Computed values

product complex of the gas-phase reaction HfCp2Cl2 + Si(OH)2(OSiH3)2 → Hf(OSi(OH)(OSiH3)2)CpCl2 + CpH, singlet; second reactant: a molecular model of a geminal silanol; surface modeled: silica
functional: ωB97X-D3(BJ)
scissile Hf–C bond distance: 4.33 angstrom
MBO of the Hf–C bond that breaks in the reaction: 0.00
scissile H–O bond distance: 2.64 angstrom
MBO of the H–O bond that breaks in the reaction: 0.00
Hf–O distance (bond formed in the reaction): 1.94 angstrom
Hf-O MBO (bond formed on reaction): 1.00

gas-phase reaction Hf(CH3O)(MeCp)2(CH3) + Si(OH)(NH2)3 → Hf(OSi(NH2)3)(CH3O)(MeCp)2 + CH4, second reactant: a molecular model of a silanol on nitride; surface modeled: silicon nitride
functional: ωB97X-D3(BJ)
reacting Hf-C bond length in reactant 1: 2.27 angstrom
BO_Mayer(Hf–C) of the reacting bond in reactant 1: 1.07
Hirshfeld charge q_Hf in reactant 1: 0.56 e
H–O interatomic distance for the bond undergoing reaction in the second reactant: 0.96 angstrom
H–O Mayer bond order in the second reactant (reacting bond): 0.94

reactant complex of the gas-phase reaction HfCpCl3 + cyclo[NHSiH2NHSiH2] → Hf(cyclo[NSiH2NHSiH2])Cl3 + CpH, singlet; second reactant: a molecular model of a silazane ring of two Si; surface modeled: silicon nitride
functional: ωB97X-D3(BJ)
scissile Hf–C bond distance: 2.46 angstrom
MBO of the Hf–C bond that breaks in the reaction: 1.87
scissile H–N bond distance: 1.01 angstrom
MBO of the H–N bond that breaks in the reaction: 0.89
Hf–N distance (bond formed in the reaction): 2.34 angstrom
Hf-N MBO (bond formed on reaction): 0.41

gas-phase reaction HfCpCl3 + Si(OOH)(OSiH3)3 → Hf(OOSi(OSiH3)3)Cl3 + CpH, second reactant: a molecular model of a hydroperoxide; surface modeled: silica
functional: ωB97X-D3(BJ)
reacting Hf-C bond length in reactant 1: 2.47 angstrom
BO_Mayer(Hf–C) of the reacting bond in reactant 1: 1.82
Hirshfeld charge q_Hf in reactant 1: 0.56 e
H–O interatomic distance for the bond undergoing reaction in the second reactant: 0.97 angstrom
H–O Mayer bond order in the second reactant (reacting bond): 0.96

gaseous HfMe3, name: trimethylhafnium
functional: ωB97X-D3(BJ)
centre-to-ligand Hf–C distance: 2.211 angstrom
bond angle ∠(C–Hf–C): 115 degrees

gaseous HfMe(NMe2)2⁺, singlet, cation of: bis(dimethylamido)(methyl)hafnium
functional: ωB97X-D3(BJ)
centre-to-ligand Hf–C distance: 2.188 angstrom
centre-to-ligand Hf–N distance: 1.968 angstrom
narrowest C–Hf–N angle: 109 degrees
widest C–Hf–N angle: 110 degrees
bond angle ∠(N–Hf–N): 112 degrees

gas-phase reaction Hf(CH3)2Cp2 + HOSiH2OSiH2OH → Hf(OSiH2OSiH2OH)(CH3)Cp2 + CH4, second reactant: a molecular model of a pair of neighbouring silanols; surface modeled: silica
functional: ωB97X-D3(BJ)
reacting Hf-C bond length in reactant 1: 2.25 angstrom
BO_Mayer(Hf–C) of the reacting bond in reactant 1: 1.07
Hirshfeld charge q_Hf in reactant 1: 0.53 e
H-O distance (shorter reacting bond in the second reactant): 0.96 Å
H-O Mayer bond order (shorter reacting bond in the second reactant): 0.94
H-O distance (longer reacting bond in the second reactant): 0.97 Å

gaseous HfMeCl⁻, doublet, anion of: chloro(methyl)hafnium
functional: ωB97X-D3(BJ)
R_Hf–C: 2.251 angstrom
R_Hf–Cl: 2.441 angstrom
bond angle ∠(C–Hf–Cl): 152 degrees

transition state of the gas-phase reaction Hf(CH3O)(MeCp)2(CH3) + SiH3NHSiH3 → Hf(N(SiH3)2)(CH3O)(MeCp)(CH3) + MeCpH, singlet path; second reactant: a molecular model of an imide bridge; surface modeled: silicon nitride; MeCpH: 1-methylcyclopentadiene
functional: ωB97X-D3(BJ)
breaking hafnium–carbon bond distance: 2.66 angstrom
breaking-bond Hf-C MBO: 0.65
breaking hydrogen–nitrogen bond distance: 1.42 angstrom
breaking-bond H-N MBO: 0.27
length of the forming Hf–N bond: 2.23 angstrom
Mayer bond order of the developing hafnium–nitrogen bond: 0.56

the transition state of the gas-phase reaction Hf(MeCp)2(CH3)2 + HOSiH2OSiH2OH → Hf(OSiH2OSiH2OH)(MeCp)2(CH3) + CH4, singlet path; second reactant: a molecular model of a pair of neighbouring silanols; surface modeled: silica
functional: ωB97X-D3(BJ)
breaking hafnium–carbon bond distance: 2.52 angstrom
breaking-bond Hf-C MBO: 0.74
breaking hydrogen–oxygen bond distance: 1.06 angstrom
breaking-bond H-O MBO: 0.58
length of the forming Hf–O bond: 2.30 angstrom
Mayer bond order of the developing hafnium–oxygen bond: 0.40

gaseous HfPhCl3
functional: PBE0-D3(BJ)
d_Hf-C (central atom-ligand bond): 2.160 angstrom
d_Hf-Cl (central atom-ligand bond): 2.315 angstrom
IAO partial charge of the central Hf atom: 1.28 e
atoms-in-molecules (AIM) charge of the central Hf atom: 2.38 e

transition state of the gas-phase reaction Hf(CH3O)3Cp + Si(NH2)4 → Hf(NHSi(NH2)3)(CH3O)3 + CpH, singlet path; second reactant: a molecular model of an amino group; surface modeled: silicon nitride
functional: ωB97X-D3(BJ)
remark: another of the model's groups binds in the highest saddle, which may lie too low
breaking hafnium–carbon bond distance: 2.83 angstrom
breaking-bond Hf-C MBO: 0.41
breaking hydrogen–nitrogen bond distance: 1.44 angstrom
breaking-bond H-N MBO: 0.30
length of the forming Hf–N bond: 2.23 angstrom
Mayer bond order of the developing hafnium–nitrogen bond: 0.62

gaseous HfPh(OMe)3
functional: PBE0-D3(BJ)
d_Hf-C (central atom-ligand bond): 2.226 angstrom
d_Hf-O (central atom-ligand bond): 1.909 angstrom
IAO partial charge of the central Hf atom: 1.52 e
atoms-in-molecules (AIM) charge of the central Hf atom: 2.58 e

reactant complex of the gas-phase reaction HfCpCl3 + HOSiH2OSiH2OH → Hf(OSiH2OSiH2OH)Cl3 + CpH, singlet; path: direct proton transfer from the second OH; second reactant: a molecular model of a pair of neighbouring silanols; surface modeled: silica
functional: ωB97X-D3(BJ)
scissile Hf–C bond distance: 2.48 angstrom
MBO of the Hf–C bond that breaks in the reaction: 1.92
scissile H–O bond distance: 0.97 angstrom
Hf–O distance (bond formed in the reaction): 2.35 angstrom
Hf-O MBO (bond formed on reaction): 0.34
H–C distance (bond formed in the reaction): 3.16 angstrom

transition state of the gas-phase reaction Hf(CH3)2Cp2 + cyclo[OSiH2OSiH2OSiH2] → Hf(OSiH2OSiH2OSiH2(cyclo[CHCHCHCHCH]))(CH3)2Cp, singlet path; second reactant: a molecular model of a siloxane ring of three Si; surface modeled: silica
functional: ωB97X-D3(BJ)
remark: another of the model's groups binds in the highest saddle, which may lie too low
breaking hafnium–carbon bond distance: 2.57 angstrom
breaking-bond Hf-C MBO: 0.70
breaking silicon–oxygen bond distance: 1.73 angstrom
breaking-bond Si-O MBO: 0.82
length of the forming Hf–O bond: 2.26 angstrom
Mayer bond order of the developing hafnium–oxygen bond: 0.28

gaseous HfEt3
functional: PBE0-D3(BJ)
d_Hf-C (central atom-ligand bond): 2.184 angstrom
IAO partial charge of the central Hf atom: 1.11 e
atoms-in-molecules (AIM) charge of the central Hf atom: 1.71 e

transition state of the gas-phase reaction Hf(CH3O)3Cp + Si(NH2)4 → Hf(CH3O)3(NH2) + Si(NH2)3(cyclo[CHCHCHCHCH]), singlet path, step 1 of 2; second reactant: a molecular model of an amino group; surface modeled: silicon nitride
functional: ωB97X-D3(BJ)
remark: another of the model's groups binds in the highest saddle, which may lie too low
scissile Hf–C bond distance: 2.64 angstrom
MBO of the Hf–C bond that breaks in the reaction: 0.46
scissile Si–N bond distance: 1.86 angstrom
MBO of the Si–N bond that breaks in the reaction: 0.93
Hf–N distance (bond formed in the reaction): 2.28 angstrom
Hf-N MBO (bond formed on reaction): 0.55

the gas-phase reaction Hf(CH3O)3Cp + SiH3OH → Hf(OSiH3)(CH3O)3 + CpH, second reactant: a molecular model of a lone silanol, in its smallest model; surface modeled: silica
functional: ωB97X-D3(BJ)
reacting Hf-C bond length in reactant 1: 2.51 angstrom
BO_Mayer(Hf–C) of the reacting bond in reactant 1: 1.56
Hirshfeld charge q_Hf in reactant 1: 0.73 e
H–O interatomic distance for the bond undergoing reaction in the second reactant: 0.96 angstrom
H–O Mayer bond order in the second reactant (reacting bond): 0.94

gas-phase reaction Hf(CH3O)(MeCp)2(CH3) + cyclo[NHSiH2NHSiH2] → Hf(NHSiH2NHSiH2CH3)(CH3O)(MeCp)2, second reactant: a molecular model of a silazane ring of two Si; surface modeled: silicon nitride
functional: ωB97X-D3(BJ)
reacting Hf-C bond length in reactant 1: 2.27 angstrom
BO_Mayer(Hf–C) of the reacting bond in reactant 1: 1.07
Hirshfeld charge q_Hf in reactant 1: 0.56 e

product complex of the gas-phase reaction Hf(N(CH3)2)3Cp + Si(OH)(NH2)3 → Hf(OSi(NH2)3)(N(CH3)2)3 + CpH, singlet; second reactant: a molecular model of a silanol on nitride; surface modeled: silicon nitride
functional: ωB97X-D3(BJ)
scissile Hf–C bond distance: 3.29 angstrom
MBO of the Hf–C bond that breaks in the reaction: 0.15
scissile H–O bond distance: 2.73 angstrom
MBO of the H–O bond that breaks in the reaction: 0.00
Hf–O distance (bond formed in the reaction): 2.07 angstrom
Hf-O MBO (bond formed on reaction): 0.78

transition state of the gas-phase reaction Hf(CH3)2Cp2 + SiH3OH → Hf(OSiH3)(CH3)2Cp + CpH, singlet path; second reactant: a molecular model of a lone silanol, in its smallest model; surface modeled: silica
functional: ωB97X-D3(BJ)
breaking hafnium–carbon bond distance: 2.63 angstrom
breaking-bond Hf-C MBO: 0.68
breaking hydrogen–oxygen bond distance: 1.25 angstrom
breaking-bond H-O MBO: 0.35
length of the forming Hf–O bond: 2.12 angstrom
Mayer bond order of the developing hafnium–oxygen bond: 0.54

reactant complex of the gas-phase reaction HfCpCl3 + cyclo[OSiH2OSiH2] → Hf(OSiH2OSiH2(cyclo[CHCHCHCHCH]))Cl3, singlet; second reactant: a molecular model of a siloxane ring of two Si; surface modeled: silica
functional: ωB97X-D3(BJ)
scissile Hf–C bond distance: 2.47 angstrom
MBO of the Hf–C bond that breaks in the reaction: 1.90
scissile Si–O bond distance: 1.71 angstrom
MBO of the Si–O bond that breaks in the reaction: 0.83
Hf–O distance (bond formed in the reaction): 2.18 angstrom
Hf-O MBO (bond formed on reaction): 0.40

gaseous HfCp⁻, triplet, anion of: (cyclopentadienyl)hafnium
functional: ωB97X-D3(BJ)
remark: more diffuse functions might bind the anion more
centre-to-ligand Hf–C distance: 2.441 angstrom

gas-phase reaction HfCpCl3 + Si(CH3)(OSiH3)3 → Hf(CH3)Cl3 + Si(OSiH3)3(cyclo[CHCHCHCHCH]), second reactant: a molecular model of a methyl; surface modeled: a low-k organosilicate
functional: ωB97X-D3(BJ)
reacting Hf-C bond length in reactant 1: 2.47 angstrom
BO_Mayer(Hf–C) of the reacting bond in reactant 1: 1.82
Hirshfeld charge q_Hf in reactant 1: 0.56 e
Si–C interatomic distance for the bond undergoing reaction in the second reactant: 1.84 angstrom
Si–C Mayer bond order in the second reactant (reacting bond): 1.22
reaction-site Si charge in the second reactant from Hirshfeld population analysis: 0.57 e